Simulation summary

Q: What does DFT-LDA give for B-doped layered hexagonal AlN (4.17% of cation sites, layers held flat) (-2% biaxial strain relative to the wurtzite phase's (0001) plane, one Al<sub>46</sub>B<sub>2</sub>N<sub>48</sub> SQS cell) (remark: not checked against measurements)?
A: The energy difference from the wurtzite film, E − E<sub>film</sub>(wurtzite) is 560.1 meV per formula unit.

Q: What does r²SCAN molecular dynamics give for one impact of a neutral 8 eV He atom on bare W(100) (incident along the normal, on a line that passes 0.90 Å from W at the top and 1.31 Å from W 1.5 Å below the top, slab at 0 K) (remark: one trajectory, not a mean)?
A: The final KE of the retained atoms (t = 117 fs) is 0.11 eV, the end-of-run PE gain (after 117 fs) is 0.28 eV and the accumulated damping loss E<sub>damp</sub> to the surrounding solid at the last time step (t = 117 fs) is 0.02 eV.

Task: estimate the r2SCAN meta-GGA result for an O atom (bonded to 1 In and 2 Ga; 3.06 Å from the defect) at interstitial H (charge -1; as a hydroxyl; nearest metals Ga at 2.3 Å, Ga at 2.5 Å, In at 2.7 Å, Ga at 2.9 Å and In at 3.1 Å) in amorphous indium gallium oxide with an atomic In:Ga ratio of 1:2 (remark: such values missed their lab check; a learned potential made the glass; metals trap two of the electrons, and in HSE06 such forms are almost never as stable as charge +1).
Answer: ¹⁷O quadrupole coupling constant (C_Q) 5.05 MHz and EFG asymmetry parameter η 0.71

Q: What does HSE06 hybrid DFT give for LuAu<sub>4</sub> in I4/m (relaxed using the r2SCAN functional)?
A: The specific Sharvin conductance, (001) plane is 0.444 ×10¹⁵ S/m², the specific Sharvin conductance, (100) plane is 0.438 ×10¹⁵ S/m², the specific Sharvin conductance, (110) plane is 0.447 ×10¹⁵ S/m², the specific Sharvin conductance, (101) plane is 0.470 ×10¹⁵ S/m² and the specific Sharvin conductance, (111) plane is 0.477 ×10¹⁵ S/m².